Simulation summary

compound & system & theory & remark & forward activation barrier from the adsorbed reactant [eV] \\
\hline
transfer of CO from Ir(acac)(CO)* to the surface, forming Ir(acac)* and CO*, on Ir(100) & acac: acetylacetonate & optB88-vdW//rev-vdW-DF2 & the same calculation in rev-vdW-DF2 missed its lab check & 0.30 \\
reaction Ru(CH3)Cp(CO)2* → Ru(cyclo[CCHCHCHCH])(CH3)(CO)2* + H* on Ru(0001) precovered with 10.1 O per nm² & 1.59 nm² of surface per periodic cell & optB88-vdW//rev-vdW-DF2 & the same calculation in rev-vdW-DF2 missed its lab check on clean surfaces' barriers & 1.20 \\